According to PBEsol, InAl2P2As in Imm2 has an atomic volume of 22.8 Å³ per atom.
According to PBEsol, ZrHfO4 in P-4m2 has an a of 3.573 angstrom and a c-axis length of 5.153 angstrom.
At the PBEsol level, the (100) surface of Te in Cmmm (9.0 Å film) shows a specific surface energy of 0.36 J/m2.
According to SevenNet-0 (machine-learned potential), RbF(001) in Fm-3m (t_film = 16.4 Å) has a specific surface energy of 0.15 J/m2.
According to PBE, NiCoTe4(10-10) in P-3m1 (t_film = 10.0 Å) has a density of states N(E) averaged over approximately EF ± 0.2 eV of 0.702 states/eV per atom.
At the rev-vdW-DF2 level, a Br_Te center in MoSeTe in P-3m1 (at a (0001) biaxial strain of +1.2% (ordered structure's axes), site fraction 1/8) shows an a of 3.459 angstrom, a c-axis length of 13.40 angstrom, a doped-site bond distance d_avg, averaged over the 3 nearest neighbours of 2.654 angstrom and a volumetric strain based on volume per atom of -0.550 %.
According to BLYP, NiMoSi(110) in F-43m (t_film = 7.8 Å) has a density of states N(E) averaged over approximately EF ± 0.2 eV of 1.186 states/eV per atom, a spin polarization around the Fermi energy of 18.94 % and a maximum local spin moment of 0.575 μB.
According to rSCAN, Al4Ga2InScP8 in Pm (remark: doubtful: it includes the strain energy of another functional's geometry) has an excess enthalpy over a mechanical mixture of Pm InGaAl2P4 and Pm ScGaAl2P4 of -0.190 meV atom⁻¹.
At the r²SCAN level, MoWNb(010) in Fmm2 (t_film = 6.8 Å) shows a density of states N(E) averaged over approximately EF ± 0.2 eV of 1.000 states/eV per atom.
According to PBE, an In_Y center in Y3SiN4Br in P-43m (on 1 of 12 sublattice sites) has an energy of substitution of 3.91 eV.
According to PBE, a N_O center (next to 4 Al) in Al4SiO8 in C2/m (with 6.25% nitrogen) has a total spin moment per cell of 1 μB.
At the PBEsol level, Au substituting for Ni in rutile NiF2 in P42/mnm (1 in 8) (remark: not the ground state) shows a calculated E_LUMO − E_HOMO of 0.102 eV.
At the r²SCAN level, Co3Ti3Ge2Si in P3 shows a density of states N(E) averaged over approximately EF ± 0.4 eV of 0.681 states/eV per atom.
At the r²SCAN level, a sheet of ScSb3SeTe5 (remark: doubtful) shows an electron affinity χ of 4.03 eV.
According to HSE06, a V_Te⁰ center in a sheet of MoSTe (+1% in-plane biaxial strain, 36-atom supercell) (remark: doubtful) has an electron affinity χ of 3.73 eV.
According to PBEsol, a V_Br⁰ center in wurtzite LiBr (in the lithium-rich limit, using a cell of 36 atoms) has an E_form of 0.94 eV.